Calculated properties

Compound & Space group & Theory & Result \\
\hline
LaBiTe & P4/nmm & r²SCAN+rVV10 & formation energy per atom -1.43 eV/atom \\
orthorhombic CdSbO$_2$Cl & No. 63 & r²SCAN & calculated density 6.04 g/cc; decomposition energy ΔE$_d$ (compound minus competing phases) 38 meV/atom; cohesive energy (E$_{coh}$) 3.46 eV/atom \\
rhombohedral SrPb$_3$F$_8$ & No. 166 & PBE0 & formation energy per atom -2.84 eV/atom \\
Gd2Ge2WSiO12 & P312 & r²SCAN+U & calculated density 6.77 g/cc \\